| formula | symmetry | system | theory | remark | result |
|---|---|---|---|---|---|
| monoclinic hafnium dioxide | - | W_Hf–Oᵢ, charge -1, spin 1/2, about C1 symmetry, nucleus: W with 8 O at 1.96 to 2.33 Å, part of the defect and with the most spin | DD-PBE0 on HSE06 geometries | - | Voronoi spin population of the atom 0.767 electrons |
| 4H-carborundum | - | C_Si–Mg_Si, 4H polytype, charge -1, spin 1/2, on the quasi-cubic site of Si and the quasi-cubic site of Si, about C1 symmetry, nucleus: Si with 4 C at 1.86 to 1.93 Å, 1.93 Å from the atom with the most spin, mean of 2 alike | r²SCAN on HSE06 geometries | - | Voronoi spin population of the atom 0.002 electrons |
| monoclinic zirconium oxide | No. 14 | Ni_Zr defect, charge -1, spin 1/2, about C1 symmetry, nucleus: Ni with 6 O at 1.86 to 2.19 Å, part of the defect and with the most spin | PBEsol on HSE06 geometries | - | Voronoi spin population of the atom 0.770 electrons |
| beta-gallia | No. 12 | Li_Ga–V_O, charge +2, spin 1, on the Ga site with 4 O at a mean 1.84 Å and the O site with 3 Ga at a mean 1.91 Å, about Cs symmetry, nucleus: Ga with 6 O at 1.92 to 2.06 Å, 2.02 Å from the atom with the most spin, mean of 2 alike | PBEsol on HSE06 geometries | - | Voronoi spin population of the atom -0.005 electrons |
| hafnium zirconate | No. 7 | W_Hf–V_Zr, polar orthorhombic phase, Hf and Zr in alternate (001) planes, charge -1, spin 1/2, about C1 symmetry, nucleus: W with 7 O at 1.82 to 2.38 Å, part of the defect, 4.86 Å from the atom with the most spin | DD-PBE0 on HSE06 geometries | this charge is never the stable one | Voronoi spin population of the atom 0.000 electrons |
| c-indium sesquioxide | - | P_O defect, charge +2, spin 1/2, about C1 symmetry, nucleus: P with 1 O at 1.61 Å and 3 In at 2.36 to 2.74 Å, part of the defect and with the most spin | PBEsol on HSE06 geometries | this charge is never the stable one | Voronoi spin population of the atom 0.529 electrons |
| A-type lanthanum(III) oxide | - | Sc_La defect, charge -1, spin 1/2, about Cs symmetry, nucleus: La with 7 O at 2.34 to 2.84 Å, with the most spin | HSE06 | the cell is far too small for this state | Voronoi spin population of the atom 0.092 electrons; PAW-sphere s spin population of the atom 0.001 electrons; local p-channel spin population (PAW-sphere projection) 0.003 electrons; d-orbital spin population in the atom's PAW sphere 0.040 electrons; f-orbital spin population in the atom's PAW sphere 0.008 electrons |
| cubic diamond (carbon) | - | Al_C–Sn_C, charge 0, spin 1/2, about Cs symmetry, nucleus: C with 3 C at 1.47 to 1.53 Å and 1 Al at 1.81 Å, 2.21 Å from the atom with the most spin | r²SCAN on HSE06 geometries | - | Voronoi spin population of the atom 0.328 electrons |
| zinc-blende gallium(III) phosphide | - | Si_Ga–V_Ga, charge -1, spin 1/2, about C1 symmetry, nucleus: P with 3 Ga at 2.35 Å, with the most spin | r²SCAN on HSE06 geometries | - | Voronoi spin population of the atom 0.561 electrons |
| elemental silicon-I | - | Te_Si–Fᵢ, charge 0, spin 1/2, about C3v symmetry, nucleus: Si with 4 Si at 2.35 to 2.36 Å, 5.78 Å from the atom with the most spin, mean of 3 alike | r²SCAN on HSE06 geometries | the cell is far too small for this state; sensitive to the k-mesh | Voronoi spin population of the atom 0.005 electrons |
| hafnon (hafnium orthosilicate) | - | La_Hf–P_Si, charge -1, spin 1/2, about C1 symmetry, nucleus: P with 4 O at 1.58 to 1.68 Å, part of the defect and with the most spin | PBEsol on HSE06 geometries | this charge is never the stable one | Voronoi spin population of the atom 0.448 electrons |
| wurtzite AlN | P63mc | Hf on Al's site next to a vacancy of Al, charge +1, spin 3/2, about Cs symmetry, nucleus: Hf with 4 N at 1.96 to 2.07 Å, part of the defect, 4.47 Å from the atom with the most spin | DD-PBE0 on HSE06 geometries | the ground state is unsure | Voronoi spin population of the atom -0.006 electrons |
| InGaZnO4 (IGZO) | P2/m, no. 10 | technetium atom occupying a gallium lattice site, Ga and Zn ordered in rows, charge 0, spin 2, about Cs symmetry, nucleus: Tc with 5 O at 2.00 to 2.20 Å, part of the defect and with the most spin | PBEsol on HSE06 geometries | - | Voronoi spin population of the atom 2.962 electrons |
| wurtzite zinc(II) oxide | No. 186 | Pd_Zn defect, charge +1, spin 3/2, about C3v symmetry, nucleus: Pd with 4 O at 2.03 to 2.06 Å, part of the defect and with the most spin | DD-PBE0 on HSE06 geometries | - | Voronoi spin population of the atom 1.685 electrons |
| zinc-blende GaAs | F-43m | B on Ga's site next to O on As's site, charge 0, spin 1/2, about C3v symmetry, nucleus: Ga with 4 As at 2.44 to 2.49 Å, 3.9 Å from the atom with the most spin, mean of 6 alike | DD-PBE0 on HSE06 geometries | this charge is never the stable one | Voronoi spin population of the atom 0.007 electrons |
| germanium-I | - | S_Ge–V_Ge, at the measured lattice, charge -1, spin 1/2, about Cs symmetry, nucleus: Ge with 4 Ge at 2.46 to 2.53 Å, 2.53 Å from the atom with the most spin, mean of 2 alike | r²SCAN on HSE06 geometries | probably depends on the cell's size; sensitive to the k-mesh | Voronoi spin population of the atom 0.066 electrons |
| zircon-type ZrSiO₄ | - | F_O–Y_Zr, charge +1, spin 1/2, about C1 symmetry, nucleus: O with 1 Si at 1.66 Å and 2 Zr at 2.23 to 2.28 Å, 2.44 Å from the atom with the most spin | r²SCAN on HSE06 geometries | - | Voronoi spin population of the atom 0.276 electrons |
| β-trisilicon tetranitride | - | Mg_Si–Ti_Si, charge -1, spin 1/2, about C1 symmetry, nucleus: Ti with 4 N at 1.77 to 1.91 Å, part of the defect, 4.59 Å from the atom with the most spin | DD-PBE0 on HSE06 geometries | - | Voronoi spin population of the atom -0.001 electrons |